Computed values

monoclinic HfO2 in P2_1/c, #14, As replacing O (As_O), O site with CN = 3, charge q = +1, As off-site after optimization, akin to a close interstitial–vacancy pair / DFT-r2SCAN / As displacement from the ideal lattice site: 1.30 Å